DFT results

[PBEsol+DMFT] orthorhombic Ta2WMn (space group #51): largest persistent d-electron local moment in the paramagnet = 0.145 Bohr magnetons, largest instantaneous d-electron local moment = 1.850 Bohr magnetons, quasiparticle mass enhancement factor m*/mb = 1.128
[PBEsol+DMFT] orthorhombic HfW2TiO8 (space group #44): largest persistent d-electron local moment in the paramagnet = 0.136 Bohr magnetons, largest instantaneous d-electron local moment = 1.229 Bohr magnetons, quasiparticle mass enhancement factor m*/mb = 1.050
[PBEsol+DMFT] Ni4ZnO8 (space group R-3m), neutral O vacancy (3-fold site), 26-atom cell (remark: not the ground state): largest persistent d-electron local moment in the paramagnet = 1.800 Bohr magnetons, largest instantaneous d-electron local moment = 1.860 Bohr magnetons
[PBEsol+DMFT] MgTaRu2 (space group Fm-3m), (110) surface, 6.6 Å film: largest persistent d-electron local moment in the paramagnet = 0.107 Bohr magnetons, largest instantaneous d-electron local moment = 1.460 Bohr magnetons, quasiparticle mass enhancement factor m*/mb = 1.160
[PBEsol+DMFT] Fe2Pd6Cu (space group Fmmm), (001) surface, 11.6 Å film: largest persistent d-electron local moment in the paramagnet = 3.037 Bohr magnetons, largest instantaneous d-electron local moment = 3.125 Bohr magnetons
[PBEsol+DMFT] hexagonal Zr3PtPd2Zn3 (space group #189): largest persistent d-electron local moment in the paramagnet = 0.023 Bohr magnetons, largest instantaneous d-electron local moment = 0.785 Bohr magnetons, quasiparticle mass enhancement factor m*/mb = 1.002
[PBEsol+DMFT] tetragonal cobalt monoboride (space group #141), Mn_Co, 1 in 16: largest persistent d-electron local moment in the paramagnet = 1.356 Bohr magnetons, largest instantaneous d-electron local moment = 2.215 Bohr magnetons
[PBEsol+DMFT] orthorhombic RuCo4NiCu2 (space group #71): largest persistent d-electron local moment in the paramagnet = 0.980 Bohr magnetons, largest instantaneous d-electron local moment = 1.666 Bohr magnetons, quasiparticle mass enhancement factor m*/mb = 2.437
[PBEsol+DMFT] CuCNS (space group P63mc), Pd substituting for Cu, 1 in 8: largest persistent d-electron local moment in the paramagnet = 0.029 Bohr magnetons, largest instantaneous d-electron local moment = 0.538 Bohr magnetons
[PBEsol+DMFT] CoNi7 (space group Fm-3m): largest persistent d-electron local moment in the paramagnet = 1.438 Bohr magnetons, largest instantaneous d-electron local moment = 1.817 Bohr magnetons
[PBEsol+DMFT] TiTaSn4 (space group I4/mcm): largest persistent d-electron local moment in the paramagnet = 0.257 Bohr magnetons, largest instantaneous d-electron local moment = 1.625 Bohr magnetons
[PBEsol+DMFT] tetragonal MgCu5O8 (space group #119), Au_Cu (4-fold site), 1 in 10 (remark: not the ground state): largest persistent d-electron local moment in the paramagnet = 0.591 Bohr magnetons, largest instantaneous d-electron local moment = 1.028 Bohr magnetons
[PBEsol+DMFT] monoclinic SrCuCrS3 (space group #11): largest persistent d-electron local moment in the paramagnet = 3.108 Bohr magnetons, largest instantaneous d-electron local moment = 3.309 Bohr magnetons
[PBEsol+DMFT] orthorhombic Nb2WTiO8 (space group #65), (010) slab, 6.9 Å film: largest persistent d-electron local moment in the paramagnet = 0.221 Bohr magnetons, largest instantaneous d-electron local moment = 1.444 Bohr magnetons, quasiparticle mass enhancement factor m*/mb = 1.186
[PBEsol+DMFT] trigonal SrNi2F6 (space group #162), (11-20) slab, 5.2 Å film: largest persistent d-electron local moment in the paramagnet = 1.932 Bohr magnetons, largest instantaneous d-electron local moment = 1.949 Bohr magnetons
[PBEsol+DMFT] rhombohedral Hf3Ru4Al (space group #166), Zr_Hf (14-fold site), 1 in 12: largest persistent d-electron local moment in the paramagnet = 0.050 Bohr magnetons, largest instantaneous d-electron local moment = 1.442 Bohr magnetons
[PBEsol+DMFT] tetragonal Pt3Ni2Au (space group #123): largest persistent d-electron local moment in the paramagnet = 0.353 Bohr magnetons, largest instantaneous d-electron local moment = 1.062 Bohr magnetons, quasiparticle mass enhancement factor m*/mb = 1.537
[PBEsol+DMFT] monoclinic Ag2InNiF8 (space group #10): largest persistent d-electron local moment in the paramagnet = 1.902 Bohr magnetons, largest instantaneous d-electron local moment = 1.928 Bohr magnetons
[PBEsol+DMFT] MnSb2Te4 (space group P-1) (remark: not the ground state): largest persistent d-electron local moment in the paramagnet = 4.690 Bohr magnetons, largest instantaneous d-electron local moment = 4.726 Bohr magnetons
[PBEsol+DMFT] Ca2CoWO6 (space group P21/c): largest persistent d-electron local moment in the paramagnet = 2.832 Bohr magnetons, largest instantaneous d-electron local moment = 2.868 Bohr magnetons
[PBEsol+DMFT] monoclinic CsRb2Cr3Se6 (space group #8): largest persistent d-electron local moment in the paramagnet = 3.279 Bohr magnetons, largest instantaneous d-electron local moment = 3.470 Bohr magnetons
[PBEsol+DMFT] monoclinic Mo2V2S5Se3 (space group #6): largest persistent d-electron local moment in the paramagnet = 0.327 Bohr magnetons, largest instantaneous d-electron local moment = 1.816 Bohr magnetons
[PBEsol+DMFT] Fe3AuN (space group Pm-3m): largest persistent d-electron local moment in the paramagnet = 1.873 Bohr magnetons, largest instantaneous d-electron local moment = 2.405 Bohr magnetons, quasiparticle mass enhancement factor m*/mb = 4.502
[PBEsol+DMFT] Rb2NiCl5 (space group I4mm): largest persistent d-electron local moment in the paramagnet = 1.022 Bohr magnetons, largest instantaneous d-electron local moment = 1.380 Bohr magnetons
[PBEsol+DMFT] orthorhombic SrLaTi2O6 (space group #31), neutral Sr_La, 40-atom cell: largest persistent d-electron local moment in the paramagnet = 0.200 Bohr magnetons, largest instantaneous d-electron local moment = 1.260 Bohr magnetons
[PBEsol+DMFT] MoRu2, (0001) film, about 13 Å thick, with Ni for the outermost Ru: largest persistent d-electron local moment in the paramagnet = 0.161 Bohr magnetons, largest instantaneous d-electron local moment = 1.764 Bohr magnetons, quasiparticle mass enhancement factor m*/mb = 1.441
[PBEsol+DMFT] tetragonal Ba2NiO4 (space group #139), (001) slab, 12.9 Å film: largest persistent d-electron local moment in the paramagnet = 0.188 Bohr magnetons, largest instantaneous d-electron local moment = 1.239 Bohr magnetons, quasiparticle mass enhancement factor m*/mb = 1.219
[PBEsol+DMFT] tetragonal V2MoO6 (space group #136), (100) slab, 4.7 Å film: largest persistent d-electron local moment in the paramagnet = 0.717 Bohr magnetons, largest instantaneous d-electron local moment = 1.673 Bohr magnetons
[PBEsol+DMFT] FeIr2Pt, (100) film, about 8 Å thick, with Ru for the outermost Fe: largest persistent d-electron local moment in the paramagnet = 2.136 Bohr magnetons, largest instantaneous d-electron local moment = 2.551 Bohr magnetons
[PBEsol+DMFT] trigonal Hf2TiV2S10 (space group #164), neutral v_S (site 2 of 5), 45-atom cell: largest persistent d-electron local moment in the paramagnet = 0.900 Bohr magnetons, largest instantaneous d-electron local moment = 1.929 Bohr magnetons
[PBEsol+DMFT] Sc2Ru3Co (space group R-3m), Fe substituting for Co, 1 in 4: largest persistent d-electron local moment in the paramagnet = 1.698 Bohr magnetons, largest instantaneous d-electron local moment = 2.315 Bohr magnetons
[PBEsol+DMFT] rhombohedral Ta2W4Mo (space group #166), neutral V_W (next to 3 Mo, 4 Ta and 7 W), 28-atom cell: largest persistent d-electron local moment in the paramagnet = 0.061 Bohr magnetons, largest instantaneous d-electron local moment = 1.705 Bohr magnetons